Computed values

crystal, symmetry, case, functional, remark, result
perovskite CaTiO3 with 4 Bi for Ca and 4 Sc for Ti in 8 formula units, -, "one quasi-random cell, stress-free, space group Cc, pseudocubic axes a ≤ b ≤ c", PBEsol on r²SCAN+rVV10 geometries, this method missed its lab check, optical permittivity along a 5.87; optical permittivity along b 5.87; optical permittivity along c 5.87
hafnium in place of an zirconium atom in amorphous Ru50Zr50, -, averaged over the different sites, PBEsol on r²SCAN geometries, the same calculation in r2SCAN missed its lab check; a learned potential made the glass; only 1 site gave a value; sites were chosen for an easy hop of the host's atom, activation energy of the vacancy hop relative to Zr's own (barrier difference less binding) 0.10 eV
"WOF4 on the Si-precovered (14.5 atoms nm⁻²), Si-terminated tetragonal WSi2(112) surface", -, 1.24 nm² surface supercell, r²SCAN+rVV10//rev-vdW-DF2, the same calculation in rev-vdW-DF2 missed its lab check on clean surfaces; an adsorbed state may be short-lived; the search may have missed a lower arrangement of the layer, adsorption energy (negative if bound) -0.80 eV; change in adsorption energy from the clean surface (positive if weaker) -0.17 eV
rhombohedral perovskite LaAlO3, -, B_{O}, r2SCAN meta-GGA, -, Bader charge of the B atom (defect charge +5) 2.35 e; Bader charge of the B atom (defect charge +3) 0.89 e; Bader charge of the B atom (defect charge +2) 0.40 e; Bader charge of the B atom (defect charge -1) -1.74 e; Bader charge of the B atom (defect charge -2) -2.03 e; Bader charge of the B atom (defect charge -3) -2.33 e
gaseous MgCl(NiPr2), -, name: chloro(diisopropylamido)magnesium, PBE0-D3(BJ)//ωB97X-D3(BJ), not checked against measurements, vertical ionization energy 7.39 eV; adiabatic ionization energy 7.15 eV; adiabatic electron affinity 0.60 eV; anion vertical detachment energy 1.57 eV
cubic Ag, "Fm-3m, #225", "migration of the In_{Ag}–V_{Ag} pair, path: the lowest for long-range travel", RPBE, a rival form or path lies close; the same calculation in PBEsol missed its lab check, migration volume (positive if pressure raises the barrier) 3.7 Å³; slope of the migration barrier with tensile biaxial strain in the (111) plane (minimum over orientations) -23 meV/%; slope of the migration barrier with tensile biaxial strain in the (111) plane (maximum over orientations) -17 meV/%; slope of the migration barrier with tensile strain under uniaxial stress along [100] (minimum over orientations) -46 meV/%; slope of the migration barrier with tensile strain under uniaxial stress along [100] (maximum over orientations) 19 meV/%
Ta2N, P-31m, "La migration by the vacancy mechanism, on Ta's site, paired with a vacancy of Ta", PBEsol on r²SCAN geometries, not checked against measurements, solute-vacancy binding energy (positive if they attract) 1.04 eV
gaseous AlH(OEt), -, name: ethoxohydridoaluminium, G0W0@ωB97X-D3(BJ)//ωB97X-D3(BJ), not checked against measurements, "binding energy of occupied level 7 (counted from the highest, with levels of like energy grouped) 13.8 eV; binding energy of occupied level 8 (counted from the highest, with levels of like energy grouped) 14.5 eV; binding energy of occupied level 9 (counted from the highest, with levels of like energy grouped) 16.1 eV; binding energy of occupied level 10 (counted from the highest, with levels of like energy grouped) 16.6 eV; binding energy of occupied level 11 (counted from the highest, with levels of like energy grouped) 16.7 eV; binding energy of occupied level 12 (counted from the highest, with levels of like energy grouped) 20.5 eV"
"monoclinic Hf0.25Zr0.75O2, space group P21/c, doped with lanthanum (12.5% of cation sites) and containing 3.12% compensating oxygen vacancies", -, "zero external stress, random alloy modelled by one Zr21Hf7La4O62 SQS", r²SCAN+rVV10, -, monoclinic angle 98.3 degrees; volume per cation site 36.19 Å³
Cl-exchanged Ge(111):H (one H per top Ge atom) with 0.8 H per nm² converted to Cl, -, "reaction H(surface) + 1/2 Cl2(g) → Cl(surface) + 1/2 H2(g), surface unit cell of 1.25 nm²", HSE06//r²SCAN+rVV10, r2SCAN+rVV10 missed its lab check on metals, mean reaction energy (from zero up to this coverage) -1.53 eV
gas-phase dissociative electron attachment e⁻ + SnCl2(PMe3) → SnCl(PMe3)⁻ (as loosely held pieces) + Cl, -, -, CCSD(T)//ωB97X-D3(BJ), not checked against measurements; a ground state's spin is unsure, thermochemical threshold energy at 0 K 3.29 eV
HfZrO4, "Pc, #7", "Rh_{Hf}, μ_tot(q = -4) = 1 μB, μ_tot(q = -5) = 0 μB, q = -4 in a metastable atomic configuration", HISS + one-dimensional multiphonon theory with HSE06 coupling, "it has rearranged away from the named sites; one charge is never the lowest (negative U); the repulsion is overstated; such values missed their lab check badly, and real capture can be far faster", direct multiphonon capture cross-section at 300 K (electron capture at charge -4) 1.1e-21 cm²
octafluorocyclobutane adsorbed on bare In0.5Ga0.5As(110), -, "adsorbed without dissociation, 0.69/nm²", r²SCAN+rVV10, the alloy is an ordered stand-in, shortest nonbonded distance from adsorbate F to surface In 2.87 Å; largest change in C-F bond length on adsorption -0.013 Å
stibnite Sb2S3, "Pnma, #62", "W_{Sb}, 4c Wyckoff site, 5 S neighbors, mean distance 2.70 Å", r²SCAN+rVV10 with HSE06 band edges, "spin-orbit coupling matters here, and is left out; less sure for a partly filled d or f shell; a charge may not be stable", transition level above valence band (+2/+1) 1.03 eV; transition level below conduction band (+2/+1) 0.80 eV; transition level above valence band (+1/0) 1.16 eV; transition level below conduction band (+1/0) 0.67 eV
the gas-phase silylation NbCl5 + Si2Cl6 → Nb(SiCl3)Cl4 + SiCl4, -, -, transition-state theory with Eckart tunneling on PBE0-D3(BJ)//ωB97X-D3(BJ), not checked against measurements, "log10 of the rate constant in cm³ molecule⁻¹ s⁻¹ (100 °C, high-pressure limit) -38.6; log10 of the rate constant in cm³ molecule⁻¹ s⁻¹ (200 °C, high-pressure limit) -33.8; log10 of the rate constant in cm³ molecule⁻¹ s⁻¹ (300 °C, high-pressure limit) -30.6; log10 of the rate constant in cm³ molecule⁻¹ s⁻¹ (400 °C, high-pressure limit) -28.3"
Al vacancy close to the Si3N4/Al0.25Ga0.75N interface for the two polar orientations of Al0.25Ga0.75N, -, "interface 2: N-polar Al0.25Ga0.75N(000-1) against Si3N4, site 3.9 Å into Al0.25Ga0.75N with 4 N neighbours", r2SCAN meta-GGA, one site in one model; the same calculation in HSE06 missed its lab check, transition level above valence band of Al0.25Ga0.75N (+1/0) 0.57 eV; transition level above valence band of Al0.25Ga0.75N (0/-1) 1.11 eV
lead-doped 4H-SiC (P6_3mc) containing 3.0×10²¹ cm⁻³ of substitutional Pb_C (6.25% of that sublattice), -, "ordered array of neutral impurities on hexagonal (h) sites, 4 nearest-neighbor Si, pure host's r2SCAN lattice, local symmetry 3m, spin-orbit coupling neglected", r2SCAN meta-GGA, "not checked against measurements; the structure may be peculiar to so small a cell; another form is close in energy, and other methods may prefer it; the doped cell is a semimetal; the conduction band edge is ill-defined", shift on doping of the fourth-lowest level into which the conduction band edge splits 0.381 eV; spectral weight of the fourth-lowest level into which the conduction band edge splits 12 %; shift on doping of the fifth-lowest level into which the conduction band edge splits 0.668 eV; spectral weight of the fifth-lowest level into which the conduction band edge splits 13 %
m-HfO2, -, "V_{O}-N_{O} associate, O sites: CN = 4 to Hf, d_avg = 2.20 Å, and CN = 3 to Hf, d_avg = 2.08 Å, M = 1 μB (q = 0), 0 μB (q = -1), metastable at q = -1", DD-r²SCAN, -, transition level above valence band (0/-1) 5.04 eV; transition level below conduction band (0/-1) 1.54 eV
dissociation of adsorbed CH3CH2I into adsorbed CH3CHI and H on Ir(111) at an EtCp precoverage of 1.9 nm⁻², -, 1.61 nm² surface supercell, RPBE//rev-vdW-DF2, a reactant or product has no intact minimum; the clean surface's cell may differ in width, "energy of the transition state less that on the clean surface, both relative to the gas 0.80 eV"
reaction Al(N(CH3)2)(Me-amd)* → Al(N(CH3)2)* + Me-amd* on Al-terminated NiAl(100), -, "Me-amd: N,N'-dimethylacetamidinate", harmonic transition-state theory on rev-vdW-DF2, this method missed its lab check on barriers, "log10 of the forward rate constant in s⁻¹ (200 °C) 8.3; log10 of the forward rate constant in s⁻¹ (300 °C) 9.5; log10 of the forward rate constant in s⁻¹ (400 °C) 10.3; log10 of the backward rate constant in s⁻¹ (300 °C, per site at unit coverages) 6.6"
wurtzite GaN, P63mc, "Al on Ga's site next to Si on Ga's site, charge +1, Cs symmetry, local vibrational mode: the 2nd highest of 9 found about its light atoms, mainly a stretch of N-Si", r2SCAN meta-GGA, further local modes may be missing; may lie within the host's longitudinal optical band, harmonic wavenumber 776 cm-1; harmonic wavenumber (³⁰Si in place of ²⁸Si at the defect's Si) 771 cm-1; harmonic wavenumber (¹⁵N in place of ¹⁴N at an N 1.78 Å from the defect's Si) 763 cm-1
amorphous indium zinc oxide with an atomic In:Zn ratio of 1:2, -, "In atom (bonded to 6 O at 2.06 to 2.40 Å), undefected host, quenched structure no. 5", HSE06 on r²SCAN geometries, "such values missed their lab check, which had only other elements; a learned potential made the glass", quadrupole coupling C_Q of ¹¹⁵In -99 MHz
amorphous Ga-Zn oxide (Ga:Zn = 1:1), -, "O atom (bonded to 2 Ga and 1 Zn; 2.78 Å from the defect) at interstitial H (charge -1; as H on metal; nearest metals Ga at 1.6 Å, Zn at 2.1 Å, Ga at 2.9 Å, Zn at 3.0 Å and Zn at 3.3 Å)", r2SCAN meta-GGA, such values missed their lab check; a learned potential made the glass; usually not the lowest form at this charge, quadrupole coupling C_Q of ¹⁷O 5.97 MHz; field-gradient asymmetry η 0.41
reaction cyclo[C(CH3)(SiCl)CHCHCHCH]* → cyclo[C(CH3)(Si)CHCHCHCH]* + Cl* on Si-terminated ZrSi2(021) (axes c < a < b), -, -, optB88-vdW//rev-vdW-DF2, not checked against measurements, reaction energy (each species adsorbed separately) -0.88 eV
beta-Si3N4 (0001) (clean surface), -, "surface Si atom (bonded to 3 N, and to O of the adsorbate; 0.3 Å below the adsorbate-free surface's top heavy atom; Si-N 1.70 to 1.77 Å, Si-adsorbate O 1.69 Å) beside intact adsorbed CoCp(CO)2, surface coverage 0.67 nm⁻²", r²SCAN ΔSCF on r²SCAN+rVV10 geometries, "its lab check passed, but had no case like this; the surface is metastable, as it has a lower form", "core-level Si 2p3/2 binding energy (from the vacuum level of the adsorbate-free surface, calibrated to one measured line) 107.96 eV; core-level Si 2p3/2 binding-energy shift (relative to the substrate's own line) 1.15 eV; initial-state part of the Si 2p3/2 shift (relative to the substrate's own line) 1.16 eV; final-state (screening) part of the Si 2p3/2 shift (relative to the substrate's own line) -0.01 eV"
hexagonal GeO2, -, "F_{O}, μ_tot(q = 0) = 1 μB, μ_tot(q = -1) = 0 μB, q = 0 in a metastable atomic configuration", r²SCAN + one-dimensional multiphonon theory with HSE06 coupling, "one charge is never the lowest (negative U); it has rearranged away from the named sites; the carrier moves to other atoms on the way, and a lower barrier may exist; one vibration describes it poorly; other routes probably dominate; near or past the s-wave limit, so it only shows fast capture; depends on where the coupling is taken; such values missed their lab check badly, and real capture can be far faster", direct multiphonon capture cross-section at 300 K (hole capture at charge -1) 7.5e-15 cm²
a-In–Ga–Zn–O with cation ratio In:Ga:Zn = 3:1:1, -, "O atom (bonded to 3 In and 1 Ga; 2.69 Å from the defect) at an O vacancy with one H 2.2 Å away (charge -1; as H on metal; the missing O was bonded to 4 In; the metals nearest to the vacant site are In at 1.8 Å, In at 2.0 Å, In at 2.4 Å, In at 2.6 Å and In at 3.7 Å)", HSE06 on r²SCAN geometries, "such values missed their lab check; a learned potential made the glass; it may ionize in a larger cell; metals trap two of the electrons, and in HSE06 such forms are almost never as stable as charge +1", quadrupole coupling C_Q of ¹⁷O -3.51 MHz
the reaction Si2Cl6* → 2 SiCl3* on Co/Si-terminated CoSi(100) precovered with 3.4 PF3 per nm², -, 1.17 nm² cell, RPBE//rev-vdW-DF2, "the barrier may be far too high, as the path may not begin at the reactant's lowest pose; further bonds break past the saddle; the reactant is unbound in this method, so this means little", activation barrier from the adsorbed reactant 2.59 eV
SiH3N(CH3)2 adsorbed on Ni-terminated δ-Ni2Si(100) (axes b < a < c) precovered with 3.8 N(CH3)2 per nm², -, 1.05 nm² cell, r²SCAN+rVV10//rev-vdW-DF2, "a rough estimate, and no saddle; the path's top lies elsewhere", "energy to press the molecule through the layer, relative to the gas 0.12 eV"
Si2N2O, Cmc21, "Co on Si's site, charge +1, spin 3, about C1 symmetry, nucleus: N with 2 Si at 1.75 to 1.76 Å and 1 Co at 1.90 Å, 1.9 Å from the atom with the most spin", r²SCAN on HSE06 geometries, in a test radical the isotropic part was over 25% off the all-electron value, isotropic ¹⁴N hyperfine coupling a 12.2 MHz; axial ¹⁴N hyperfine coupling b (A∥ = a + 2b) 3.55 MHz
amorphous indium gallium oxide with an atomic In:Ga ratio of 2:1, -, "O atom (bonded to 4 In; 2.62 Å from the defect) at an O vacancy holding one H (charge +1; as H on metal; the missing O was bonded to 4 In; nearest metals In at 2.0 Å, In at 2.3 Å, In at 2.4 Å, In at 2.5 Å and In at 3.3 Å)", r2SCAN meta-GGA, such values missed their lab check; a learned potential made the glass; includes a lasting rearrangement of the glass, quadrupole coupling C_Q of ¹⁷O 1.92 MHz; field-gradient asymmetry η 0.60
"zinc-blende ZnS(110) slab bearing two intact H2S, one SH and one H for every three surface Zn atoms", -, "band of the S-H stretch of hydrogen-bonded SH2 bonded to Zn (the lower in wavenumber of 2 such; one mode per cell) at the reacting site after the step S-H* + SiMe3(NMe2) → S-SiMe3* + HNMe2, 1.2 nm² supercell", r²SCAN+rVV10, the product may have lower forms, harmonic wavenumber 1839 cm-1; harmonic wavenumber with D in place of H 1323 cm-1